crystal	symmetry	system	method	result
CoAl₂SO₈	Cmmm	-1.6% isotropic strain within the (001) plane	r2SCAN meta-GGA	atomic volume 8.2 Å^3/atom
PrPtPdAl	P6₃mc	in the unit cell of PrPtPdIn	DFT (PBEsol)	D(E) averaged from about 0.2 eV below to about 0.2 eV above E_F 2.332 states/eV per atom; spin polarization P close to the Fermi level 79.06 %; largest local magnetic moment (spin contribution) 1.900 Bohr magnetons
HfTaV₂O₆	R3	pressure: 5 GPa	DFT (PBEsol)	D(E) averaged from about 0.2 eV below to about 0.2 eV above E_F 0.366 states/eV per atom; spin polarization P close to the Fermi level 78.68 %; largest local magnetic moment (spin contribution) 1.967 Bohr magnetons
BaCeAuTe₃	Cmcm	-	DFT (PBEsol)	ρ_calc 7.495 g cm⁻³; avg. NN distance r_NN 2.932 Å; length of lattice vector a 4.457 Å; cell parameter along the b axis 14.92 Å; lattice parameter c 11.43 Å; mean distance between the cerium site and the 6 closest atoms 3.144 Å